First-principles data

bare Si(100), with buckled dimers (p(2×2)) versus amorphous Al2O3 with 7.2 OH per nm², initial uptake of GeH4 with no inhibitor, precursor at 10 Pa
functional: transition-state theory on HSE06-D3(BJ)//r²SCAN+rVV10 (no better than guessing on published processes)
remark: r2SCAN+rVV10 missed its lab check on sticking probabilities; first steps on ideal surfaces, not a film's selectivity; one patch of a glass that a learned potential made; the limits are for a further step that takes 1 s or no time; the slab has a lower form; this approach missed its lab check on selectivity; uptake on Al2O3 is rough; uptake on bare Si may be too low
lower bound on log10 of the ratio of the uptake rate on bare Si to that on Al$_2$O$_3$ at 400 °C: 7.6
lower bound on log10 of the ratio of the uptake rate on bare Si to that on Al$_2$O$_3$ at 500 °C: 6.5
lower bound on log10 of the ratio of the uptake rate on bare Si to that on Al$_2$O$_3$ at 600 °C: 5.3
upper bound of log₁₀ of the uptake rate on bare silicon relative to Al$_2$O$_3$ at 400 °C: 11.4
upper bound of log₁₀ of the uptake rate on bare silicon relative to Al$_2$O$_3$ at 500 °C: 10.1
upper bound of log₁₀ of the uptake rate on bare silicon relative to Al$_2$O$_3$ at 600 °C: 8.7